crystal, method, remark, "downhill hop rate across the step edge, per path, 25 °C [s⁻¹]", "downhill hop rate across the step edge, per path, 100 °C [s⁻¹]", "downhill hop rate across the step edge, per path, 250 °C [s⁻¹]", "downhill hop rate across the step edge, per path, 400 °C [s⁻¹]"
"isolated Ru adatom at the A-type step (square microfacet) of Ru(0001), with every third edge site occupied by Ni", transition-state theory on r2SCAN+rVV10 with PBEsol's prefactor, this method missed its lab check on barriers; the program warned about an electronic state; functionals disagree on its spin; the slab's magnetism may be an artefact; the added element's arrangement is assumed, 0.0035, 3.5, 9300, 730000
one adsorbed platinum atom at a step with a triangular microfacet (B type) on the (111) surface of silver, transition-state theory on RPBE with r2SCAN+rVV10's prefactor, "the same calculation in r2SCAN+rVV10 missed its lab check on barriers; the adatom is metastable, as it's lower once it enters or rearranges the surface", 1.4, 380, 220000, 7.5e+06